Simulation summary

CuPt-ordered Ga0.5Al0.5As, uniaxial strain ε = -4.5% along [0001] by DFT (PBEsol) → softest optical mode frequency at q = 0 (negative if unstable) 55.61 cm-1
Y2In3N5 in I4/mmm by DFT (PBEsol) → softest optical mode frequency at q = 0 (negative if unstable) 84.18 cm-1
GaSb in Pa-3 by PET-OMAD-S (machine-learned potential) → softest optical mode frequency at q = 0 (negative if unstable) 51.12 cm-1
Ti4MoCN4 in R3m by PET-OMat-S (machine-learned potential) → softest optical mode frequency at q = 0 (negative if unstable) 88.65 cm-1
Co3IrSi8 in C2/m by PET-OMat-S (machine-learned potential) → softest optical mode frequency at q = 0 (negative if unstable) 86.76 cm-1
hcp Cu in P63/mmc by DFT (PBEsol) → softest optical mode frequency at q = 0 (negative if unstable) 111.8 cm-1
wurtzite SiGe in P63mc, -2.4% uniaxial strain along [0001] by DFT-LDA → softest optical mode frequency at q = 0 (negative if unstable) 63.93 cm-1
ordered Zr0.5Hf0.5O2 in P2_1/c, uniaxial strain ε = -0.75% along [001] by MACE-MPA-0+D3(BJ) (machine-learned potential) → softest optical mode frequency at q = 0 (negative if unstable) 84.87 cm-1
ordered Ge0.9Sn0.1 in R3m by PET-MAD-S 1.6 (machine-learned potential) → softest optical mode frequency at q = 0 (negative if unstable) 36.90 cm-1
Si-II by DFT (PBEsol) → softest optical mode frequency at q = 0 (negative if unstable) 118.7 cm-1
SbTe4 in P4/mcc, using the NbTe4 cell parameters by PET-OMAD-S (machine-learned potential) → softest optical mode frequency at q = 0 (negative if unstable) -28.97 cm-1
ordered Sn0.2Si0.8C in I-4 by DFT (PBEsol) → softest optical mode frequency at q = 0 (negative if unstable) 224.6 cm-1, one-third of the trace of the high-frequency dielectric tensor 7.801, static refractive index n(0) averaged over directions 2.793, optical birefringence (extraordinary minus ordinary) 0.014
ordered Hf0.5Ti0.5C in P4/mmm by DFT (PBE) → softest optical mode frequency at q = 0 (negative if unstable) 217.7 cm-1
HfSSe in P3m1, under biaxial strain of +0.5% in the (0001) plane by PBE+D3(BJ) → softest optical mode frequency at q = 0 (negative if unstable) 108.1 cm-1
BiSbSe3 in C2/m by PBE+D3(BJ) → softest optical mode frequency at q = 0 (negative if unstable) 43.43 cm-1
LiNO2 in Imm2 by DFT (PBEsol) → softest optical mode frequency at q = 0 (negative if unstable) 130.6 cm-1, one-third of the trace of the high-frequency dielectric tensor 2.819, static refractive index n(0) averaged over directions 1.679
ZrZn2 in Fd-3m, on the lattice of TaZn2 by r2SCAN+SOC → softest optical mode frequency at q = 0 (negative if unstable) 133.5 cm-1
PtCo3GeSi3 in Pm by MACE-MPA-0 (machine-learned potential) → softest optical mode frequency at q = 0 (negative if unstable) 94.87 cm-1
cubic CsO4Cl in F-43m, ε_biax = +2.4% in the (001) plane, all other strains zero by DFT (PBE) (remark: doubtful) → softest optical mode frequency at q = 0 (negative if unstable) -30.38 cm-1
CoNi4Cu5 in P-6m2 by EAM (force field) → softest optical mode frequency at q = 0 (negative if unstable) 36.12 cm-1
hexagonal CdTe, ε_biax = +3% in the (0001) plane, all other strains zero by PET-OMat-S (machine-learned potential) → softest optical mode frequency at q = 0 (negative if unstable) 31.86 cm-1
WC in P63mc by r2SCAN meta-GGA → softest optical mode frequency at q = 0 (negative if unstable) 37.36 cm-1
Pb6SSe3Te2 in Pm by PET-OMAD-S (machine-learned potential) → softest optical mode frequency at q = 0 (negative if unstable) 25.15 cm-1
SrGaGeH in P3m1, under biaxial strain of -2% in the (10-10) plane by r2SCAN meta-GGA → softest optical mode frequency at q = 0 (negative if unstable) 121.2 cm-1